SmSnO (P4/nmm, tetragonal) was studied in HSE12s, where its theoretical bandgap energy equals 0.00 eV.